Computed values

We ran ωB97M-V/SMD//B3LYP-D4 on TS2 (aqueous Ge–Si cleavage by OH⁻, GeH2(SiH3)-SiH3 cluster model of SiGe) (6 further explicit waters, etchant at 1 mol/L, direct path with no adduct; at this point: H transfer) and found that its IAO charge on the central Ge atom is 0.63 e and its IAO charge on the leaving Si is 0.07 e.

When the second transition state in the aqueous cleavage of the Ge-Ge bond of Ge(OGeH3)(GeH3)2-GeH3 (a cluster model of germanium under its native oxide) by OH⁻ (3 further explicit waters, etchant at 1 mol/L, direct path with no adduct; at this point: H transfer) is calculated with ωB97M-V/SMD//B3LYP-D4, the IAO charge on the central Ge atom is 0.88 e and the IAO charge on the leaving Ge is -0.06 e.

We ran ωB97M-V/SMD//B3LYP-D4 on the third intermediate in the aqueous cleavage of the Ge-Si bond of GeH2F-SiH3 (a cluster model of SiGe) by OH⁻ (3 further explicit waters, etchant at 1 mol/L, associative path; at this point: with the bond broken and a new group on the center) and found that its IAO charge on the central Ge atom is 1.20 e and its IAO charge on the leaving Si is -0.29 e.

When the second intermediate in the aqueous cleavage of the Ge-Ge bond of Ge(OGeH3)3-GeH3 (a cluster model of germanium under its native oxide) by HF2⁻ (3 further explicit waters, etchant at 1 mol/L, associative path; at this point: with the bond broken and a new group on the center) is calculated with ωB97M-V/SMD//B3LYP-D4, the IAO charge on the central Ge atom is 1.79 e, the IAO charge on the leaving Ge is -0.39 e and the Ge-F Wiberg bond order (new bond) is 0.60.

We ran ωB97M-V/SMD//B3LYP-D4 on the intermediate in the aqueous cleavage of the Ge-Ge bond of Ge(GeH3)(OH)2-GeH3 (a cluster model of germanium) by HF2⁻ (2 further explicit waters, etchant at 1 mol/L, direct path with no adduct; at this point: with the bond broken and a new group on the center) and found that its IAO charge on the central Ge atom is 1.40 e, its IAO charge on the leaving Ge is -0.38 e and its Ge-F Wiberg bond order (new bond) is 0.60.

We ran ωB97M-V/SMD//B3LYP-D4 on the intermediate in the aqueous cleavage of the Ge-H bond of GeH(SiH3)2-H (a cluster model of SiGe) by OH⁻ with N(CH3)4⁺ (3 further explicit waters, etchant at 1 mol/L, its parts already together, direct path with no adduct; at this point: with the bond broken and a new group on the center) and found that its IAO charge on the central Ge atom is 0.47 e, its IAO charge on the leaving H is -0.58 e and its Ge-O Wiberg bond order (new bond) is 0.75.

We ran ωB97M-V/SMD//B3LYP-D4 on the second intermediate in the aqueous cleavage of the Ge-Ge bond of Ge(GeH3)(OH)2-GeH3 (a cluster model of germanium) by F⁻ (4 further explicit waters, etchant at 1 mol/L, associative path; at this point: with the bond broken and a new group on the center) and found that its IAO charge on the central Ge atom is 1.38 e, its IAO charge on the leaving Ge is -0.38 e and its Ge-F Wiberg bond order (new bond) is 0.60.

When the second intermediate in the aqueous cleavage of the Ge-Ge bond of GeH2(GeH3)-GeH3 (a cluster model of germanium) by F⁻ (4 further explicit waters, etchant at 1 mol/L, direct path with no adduct; at this point: with the bond broken and a new group on the center) is calculated with ωB97M-V/SMD//B3LYP-D4, the IAO charge on the central Ge atom is 0.70 e and the IAO charge on the leaving Ge is -0.41 e.